First-principles data

Crystal & Space group & System & Theory & Remark & Result \\
\hline
HfN2 & Pa-3 & (211) surface & r2SCAN & perhaps lowered by a distortion & surface energy 1.04 J/m² \\
SrIn2O4 (strontium indium oxide) & Fd-3m, No. 227 & - & r2SCAN (on a learned potential's structures, which DFT didn't relax again where its forces were small, with any size correction from that potential's own relaxations) & here with no correction for the supercell's size & migration barrier for interstitial H in all three directions 0.55 eV \\
intermetallic Zr2VAl3 & Cmcm, No. 63 & - & r2SCAN & - & magnetic moment 0.00 μB per atom \\
CrO3 (chromium oxide) & Ama2, No. 40 & - & r2SCAN+rVV10 & - & bulk modulus 23 GPa \\
Ti2Os3Si (titanium osmium silicide) & P-3m1, No. 164 & - & r2SCAN & - & density 13.84 g/cm³; energy above competing phases -3 meV/atom; cohesive energy 7.14 eV/atom \\
Sr7Sc16CrSe32 (strontium scandium chromium selenide) & P-1, No. 2 & - & HSEsol & - & formation energy -1.99 eV per atom \\
Cu5Sb4Te5 & Imm2, No. 44 & (501) slab & r2SCAN & - & surface energy 0.30 J/m² \\
GeSi3C4 & Pmn2_1, No. 31 & - & a fit to the RPA's screening (on r2SCAN's bands) & - & inverse range of the screening 1.42 Å⁻¹ \\
ThTe2 & P-3m1 & - & r2SCAN+U+rVV10 & - & calculated band gap 1.73 eV \\
GeAs2O7 & P-1 & - & r2SCAN & - & magnetic moment 0.00 μB per atom \\
CoNi2Sn2S2 (cobalt nickel tin sulfide) & C2/m, No. 12 & - & r2SCAN & - & largest atomic moment 1.18 μB; magnetisation 0.16 T; size of the spin polarisation at Fermi level 17 %; lead of parallel spins over the best other order 23 meV per magnetic atom \\
Ta2Nb4SbS7 & Pm, No. 6 & - & r2SCAN & - & density 6.17 g/cm³; cohesive energy 5.69 eV/atom; states at Fermi level 0.36 per eV per atom \\